When an O atom (bonded to 2 In and 2 Zn at 2.00 to 2.25 Å) in low-density a-InGaZnO4 (ρ = 4.75 g/cm³) (melt-quench model no. 5, without defects) is calculated with DFT (r2SCAN) (remark: such values missed their lab check; a learned potential made the glass), the nuclear quadrupole coupling constant C_Q of ¹⁷O is -1.91 MHz and the EFG tensor asymmetry is 0.53. We ran r²SCAN+rVV10 on the etch step (*O)3Si(OH) + H2O(g) + H2O(g) → (*O)2Si(OH)2 + *OH + H2O(g) (H2O breaking the Si-O back bond, with a second H2O as the proton's relay) on a-SiO2 surface, OH coverage 4.1 nm⁻² (four-coordinate silicon site, initial bond distances to oxygen 1.59, 1.61, 1.64 and 1.65 Å, 1.45 nm² cell) (remark: one patch of a glass that a learned potential made; one site of one small amorphous model; the surface is metastable, as it has a lower form) and found that its lower limit of the imaginary vibrational frequency at the transition state is 406 cm^-1.